{"compound": "substitutional nitrogen impurity (N_O) in an amorphous oxide of Ga and Zn in the atomic ratio 2:1", "method": "HSE06 (relaxed in HSE06)", "remark": "a learned potential made the glass; not checked against measurements, and a related check on crystals missed", "width (standard deviation) of the distribution over sites of V_O filling energies (from half a molecule of N2, charge going from 0 to -1, EF = E_CBM) [eV]": 0.53, "width (standard deviation) of the distribution over sites of V_O filling energies (from half a molecule of N2, charge going from +2 to -1, EF = E_CBM) [eV]": 0.80}
{"compound": "substitutional chlorine impurity (Cl_O) in an amorphous oxide of In and Zn in the atomic ratio 2:1", "method": "DD-PBE0", "remark": "a learned potential made the glass; not checked against measurements", "width (standard deviation) of the distribution over sites of V_O filling energies (from half a molecule of Cl2, charge going from +2 to +1, EF = E_CBM) [eV]": 1.12}
{"compound": "N on O's site in amorphous Ga-Zn oxide (Ga:Zn = 1:1)", "method": "HISS", "remark": "a learned potential made the glass; not checked against measurements, and a related check on crystals missed", "width (standard deviation) of the distribution over sites of V_O filling energies (from half a molecule of N2, charge going from 0 to -1, EF = E_CBM) [eV]": 0.59, "width (standard deviation) of the distribution over sites of V_O filling energies (from half a molecule of N2, charge going from +2 to -1, EF = E_CBM) [eV]": 0.90}